The reaction Si-O + HBr → Si-Br + H-O of one molecule with one Si-O bond in amorphous-phase SiO$_2$ (at the bond with the lowest transition state found) was studied in rev-vdW-DF2 on r2SCAN+rVV10 geometries (remark: barely checked against measurements; a learned potential made the glass; probably about 0.2 eV too low, to judge by coupled cluster on molecules), where its E$_{act}$ with respect to the molecule's most favorable state next to the bond equals 0.84 eV. Within ωB97M-V//r2SCAN+rVV10 with a CCSD(T) cluster correction, the reaction BH2* → BH* + H* (decomposition of an adsorbed fragment; the group's H moves to a surface C atom that is two bonds from its site) at two neighbouring atoms of a step's edge (C-BH2 and bare C) on 4H-SiC(0001) with single-bilayer steps and hydrogen passivation everywhere but the reaction site (2.62 nm² cell) (remark: r2SCAN+rVV10 missed its lab check on barriers) is found to have a barrier height of 1.13 eV. Within HSE06-D3(BJ)//r2SCAN+rVV10, the etch step (*Ge)2(*GeBr)GeBr + HBr(g) → (*Ge)(*GeBr)GeBr2 + *GeH (HBr breaking the Ge-Ge back bond) on dimerized Ge(100)-(2×1) with one terminal Ge-Br bond per dimer atom (1.28 nm² cell) (remark: r2SCAN+rVV10 missed its lab check on barriers; a higher saddle may lie on the way; a lower path may exist) is found to have an activation energy from the adsorbed state of 1.75 eV, a saddle-point energy relative to the separated-reactant asymptote of 1.52 eV, a ΔE‡_rev of 1.05 eV and an overall barrier height (largest energy of any state relative to any preceding state) of 1.75 eV. Within r2SCAN+rVV10, the etch step (*Si)2(*SiH)SiF + HF(g) → (*Si)2SiF2 + *SiH2 (HF breaking the Si-Si dimer bond; doped with P; P in place of a subsurface Si, two bonds from the site) on dimerized Si(100)-(2×1) with one terminal Si-H bond per dimer atom (1.18 nm² cell) (remark: this method missed its lab check on barriers; a state is metallic, and so sensitive to the k-mesh; for very heavy doping, and the dopant's effect is uncertain by about 0.1 eV) is found to have an activation energy from the adsorbed state of 1.47 eV, a saddle-point energy relative to the separated-reactant asymptote of 1.08 eV and a ΔE‡_rev of 2.50 eV. Within r2SCAN+rVV10, the reaction SnCl2(g) + H* → SnHCl2* (insertion in a surface bond) at a surface Ge atom next to Ge on H-terminated Si(001)-(2×1) (2.36 nm² cell) (remark: not checked against measurements) is found to have an activation energy from the adsorbed state of 1.39 eV, a saddle-point energy relative to the reactant asymptote of 0.72 eV, a ΔE‡_rev of 1.39 eV and an overall barrier height, max(E$_j$ − E$_i$) over all states i and later states j of 1.39 eV. The etch step (*N)2(*NH)Si(NH2) + H2O(g) → (*N)2(*NH)Si(OH) + NH3(g) (H2O replacing NH2) on amorphous Si3N4 with 4.3 NH2 and 4.3 NH per nm² (at the Si that starts bonded to N at 1.71, N at 1.71, N at 1.81 and N at 1.85 Å, whose 1.71 Å bond breaks, 1.16 nm² cell) was studied in rev-vdW-DF2//r2SCAN+rVV10 (remark: r2SCAN+rVV10 missed its lab check on barriers; its edge-sharing tetrahedra may be unusually reactive; one patch of a glass that a learned potential made; one site of one small amorphous model; other bonds change too; the surface is metastable, as it has a lower form), where its activation energy from the adsorbed state equals 1.31 eV, its saddle-point energy relative to the separated-reactant asymptote equals 0.87 eV and its reverse barrier from an intermediate equals 2.27 eV. The reaction O-ZnEt* + N2O → O-Zn(OEt)* + N2 (oxidant's insertion; following O-H* + ZnEt2 → O-ZnEt* + C2H6; the grafted Zn is bonded to one O and one OH of the surface) on wurtzite ZnO(0001) with a bridging hydroxyl coverage of 5.6 OH/nm² (1.08 nm² cell) was studied in ωB97M-V//r2SCAN+rVV10 (remark: not checked against measurements; a structure isn't fully relaxed; the polar slab has an unscreened field), where its activation energy from the adsorbed state equals 2.01 eV, its ΔE$_{TS}$ with reactants at infinite separation as reference equals 1.63 eV, its E$_a$,rev (from adsorbed products) equals 5.11 eV and its effective energy barrier including the desorption step (largest climb from any state to any later state) equals 2.01 eV. The reaction [C5H7O2]* + Mo(NtBu)2(NMe2)2 → NMe2* + [C5H7O2]Mo(NtBu)2(NMe2)* (Mo(NtBu)2(NMe2)2 = bis(tert-butylimido)bis(dimethylamido)molybdenum) at a full inhibitor layer of acetylacetone (enol) (bound by Hacac + OH* → C5H7O2* + H2O; 3.6 per nm²), less one molecule per cell, on amorphous Al$_2$O$_3$ with 7.2 OH/nm² (1.11 nm² cell) was studied in ωB97M-V//r2SCAN+rVV10 (remark: not checked against measurements; a lower path may exist; crowded by its periodic images; one patch of a glass that a learned potential made; the slab has a lower form), where its activation barrier from the adsorbed state equals 2.57 eV. Within ωB97M-V//r2SCAN+rVV10, the reaction O-H* + Hf(NMe2)4 → O-Hf(NMe2)3* + HNMe2 (first ligand exchange) on hydroxylated MgO(111) with a bridging OH surface density of 13.1 per nm² (0.91 nm² cell) (remark: r2SCAN+rVV10 missed its lab check on barriers; crowded by its periodic images) is found to have an activation energy from the adsorbed state of 0.44 eV, a ΔE$_{TS}$ with reactants at infinite separation as reference of -0.67 eV and an E$_a$,rev (from adsorbed products) of 1.43 eV. The reaction NH2* + H* → NH3(g) (recombinative desorption) at two neighbouring top atoms (B-NH2 and Ga-H) on GaN(0001) with co-adsorbed H on surrounding sites (H on three top atoms in four, 1.05 nm² cell) was studied in RPBE//r2SCAN+rVV10 (remark: r2SCAN+rVV10 missed its lab check on barriers; the reference surface relaxed to a lower form), where its barrier height equals 1.26 eV, its E$_a$,rev (from adsorbed products) equals 0.52 eV and its effective energy barrier including the desorption step (largest climb from any state to any later state) equals 1.26 eV. The reaction O-SiH2I* + H2O → O-SiH2(OH)* + HI (co-reactant's ligand exchange; following O-H* + SiH2I2 → O-SiH2I* + HI; the grafted Si is bonded to one O of the surface) on amorphous InGaZnO4 with 6.9 OH per nm² (1.16 nm² cell) was studied in ωB97M-V//r2SCAN+rVV10 (remark: r2SCAN+rVV10 missed its lab check on barriers; a higher saddle may lie on the way; a lower path may exist; one patch of a glass that a learned potential made), where its barrier height with respect to an intermediate equals 0.97 eV, its ΔE$_{TS}$ with reactants at infinite separation as reference equals 0.01 eV, its reverse barrier from an intermediate equals 1.40 eV and its effective energy barrier including the desorption step (largest climb from any state to any later state) equals 1.40 eV. The reaction Si-O + HF → Si-F + H-O of one molecule with one Si-O bond in amorphous-phase Hf$_2$Si$_2$O$_5$N$_2$ (at one 1.59 Å bond picked as typical, with the attacked Si bonded to 2 O and 2 N, and the leaving O to 1 Si and 1 Hf at an angle of 171° to the bond) was studied in r2SCAN+rVV10 (remark: barely checked against measurements; a learned potential made the glass; other bonds change too; probably about 0.2 eV too low, to judge by coupled cluster on molecules; the search is unsure in glasses with a metal; includes the molecule's move from another atom, where it may react more easily; the attacked bond doesn't fully break), where its E$_{act}$ with respect to the molecule's most favorable state next to the bond equals 1.43 eV. Within r2SCAN+rVV10, the etch step CH2F2(g) → CH2 (on 1 N) + 2 F (each on 1 Al) (CH2F2 breaking its C-F bond) on uncovered AlN (10$\bar{1}$0) crystal face (0.93 nm² cell) (remark: not checked against measurements) is found to have an activation energy from the adsorbed state of 0.91 eV, a saddle-point energy relative to the separated-reactant asymptote of -0.10 eV and a ΔE‡_rev of 5.60 eV. Within rev-vdW-DF2//r2SCAN+rVV10, the reaction Ru(dmpd)2 → Ru(dmpd)* + dmpd* (Ru(dmpd)2 = bis(2,4-dimethylpentadienyl)ruthenium) on amorphous HfO2 with 6.7 OH per nm² (1.19 nm² cell) (remark: r2SCAN+rVV10 missed its lab check on barriers; a lower path may exist; crowded by its periodic images; one patch of a glass that a learned potential made; other bonds change too; the saddle may be that of another motion) is found to have an activation barrier from the adsorbed state of 3.05 eV and a ΔE‡ relative to the separated reactants of 1.84 eV.